{"formula": "CaBi2O4", "sg": "C2/m", "case": "(001) surface, 12.2 Å film", "xc": "r²SCAN", "surface energy [J/m²]": 0.26}
{"formula": "LiPSr", "sg": "P-6m2", "case": "(11-20) facet, 8.5 Å film", "xc": "HISS", "calculated smallest direct gap [eV]": 1.179}
{"formula": "In3LaMgSr3", "sg": "R3m", "xc": "PBEsol", "density of states within about 0.4 eV of the Fermi level [states/eV per atom]": 0.691, "energy of mixing from La4MgIn3 and Sr4MgIn3 in the R-3m structure [meV/atom]": 14.98}
{"formula": "La3Pt2Si4", "sg": "C2/m", "case": "neutral La vacancy defect (site 2 of 2), 27-atom cell", "xc": "r²SCAN", "mean outward shift of the defect site's first shell of neighbours [Å]": 0.028, "largest shift of a host atom [Å]": 0.118}